First-principles data

Cu3Ti2Zr3 (Immm, No. 71) was studied in DFT (r2SCAN), where its ρλ along the worst axis equals 28.1 ×10⁻¹⁶ Ω m² and its spin polarization P of the electric current equals -26 %.
Mo2Rh5Pt2 (C2/m) was studied in DFT (r2SCAN), where its ρλ along the worst axis equals 15.6 ×10⁻¹⁶ Ω m².
ZnPtIrZr (I-4m2, No. 119) was studied in DFT (r2SCAN), where its ρλ along the worst axis equals 32.3 ×10⁻¹⁶ Ω m².
Within DFT (r2SCAN), CrPrGe3 (P63/mmc, No. 194) is found to have a ρλ along the worst axis of 104 ×10⁻¹⁶ Ω m².
Zn6Sc2La (P6/mmm, No. 191) was studied in DFT (r2SCAN), where its ρλ along the worst axis equals 20.9 ×10⁻¹⁶ Ω m² and its spin polarization P of the electric current equals -2 %.
Within DFT (r2SCAN), Au4AgCu3 (Pmma, No. 51) is found to have a ρλ along the worst axis of 10.6 ×10⁻¹⁶ Ω m².
Within DFT (r2SCAN), Pt15Mn4Nb (P4/mmm, No. 123) is found to have a ρλ along the worst axis of 19.0 ×10⁻¹⁶ Ω m² and a spin polarization P of the electric current of 5 %.
Mg2Pd3Zn4 (C2/m) was studied in DFT (r2SCAN), where its ρλ along the worst axis equals 12.9 ×10⁻¹⁶ Ω m².
CrZrSi (P4/nmm, No. 129) was studied in DFT (r2SCAN), where its ρλ along the worst axis equals 57.3 ×10⁻¹⁶ Ω m².
Al4CuPd5 (P4/mmm, No. 123) was studied in DFT (r2SCAN), where its ρλ along the worst axis equals 13.0 ×10⁻¹⁶ Ω m².
Ni14CoV (Amm2, No. 38) was studied in DFT (r2SCAN), where its ρλ along the worst axis equals 14.6 ×10⁻¹⁶ Ω m² and its spin polarization P of the electric current equals 15 %.
Within DFT (r2SCAN), Ni2ErP2 (I4/mmm, No. 139) is found to have a ρλ along the worst axis of 17.7 ×10⁻¹⁶ Ω m².
Sn8Ba3Li4 (C2/m, No. 12) was studied in DFT (r2SCAN), where its ρλ along the worst axis equals 170 ×10⁻¹⁶ Ω m².
Ga5Cu12Dy2 (R-3m, No. 166) was studied in DFT (r2SCAN), where its ρλ along the worst axis equals 16.6 ×10⁻¹⁶ Ω m².
Al5FeTi (P4/mmm, No. 123) was studied in DFT (r2SCAN), where its ρλ along the worst axis equals 22.3 ×10⁻¹⁶ Ω m².
SnPtLa4 (P21/m, No. 11) was studied in DFT (r2SCAN), where its ρλ along the worst axis equals 52.5 ×10⁻¹⁶ Ω m².
Zr2Nb3Ge4 (P21/c) was studied in DFT (r2SCAN), where its ρλ along the worst axis equals 25.4 ×10⁻¹⁶ Ω m².
Within DFT (r2SCAN), TlAu2Cs2 (C2/c, No. 15) is found to have a ρλ along the worst axis of 86.4 ×10⁻¹⁶ Ω m².
Within r²SCAN+rVV10, La4Sb2AsTe (P2/m, No. 10) is found to have a ρλ along the worst axis of 35.6 ×10⁻¹⁶ Ω m².
Within DFT (r2SCAN), LaPd2Al2 (I4/mmm) is found to have a ρλ along the worst axis of 25.6 ×10⁻¹⁶ Ω m².
Zr2Ni4ZnAl (P-3m1) was studied in DFT (r2SCAN), where its ρλ along the worst axis equals 11.8 ×10⁻¹⁶ Ω m².
Within DFT (r2SCAN), Ba7In2P2 (Cmmm) is found to have a ρλ along the worst axis of 77.1 ×10⁻¹⁶ Ω m² and a spin polarization P of the electric current of 21 %.
Within DFT (r2SCAN), GaY8Ge5 (I-4, No. 82) is found to have a ρλ along the worst axis of 50.2 ×10⁻¹⁶ Ω m².
Be8Ru3Ti (P3m1, No. 156) was studied in DFT (r2SCAN), where its ρλ along the worst axis equals 26.5 ×10⁻¹⁶ Ω m².